Computed values

According to LAK ΔSCF on r2SCAN geometries, an O atom (neighbours Ga at 1.91 Å (which has 5 O), In at 2.11 Å (5 O), In at 2.15 Å (6 O); 2.41 Å from the defect) at an O vacancy (charge 0; the missing O was bonded to 1 In and 3 Ga; nearest metals Ga at 1.8 Å, Ga at 2.3 Å, Ga at 2.3 Å, In at 2.4 Å and Ga at 3.6 Å) in am-InGaZnO₄ (remark: not checked against measurements; a learned potential made the glass; it may ionize in a larger cell) has an O 1s chemical shift in binding energy, referenced to the average of all O sites in the defect-free film of -0.53 eV.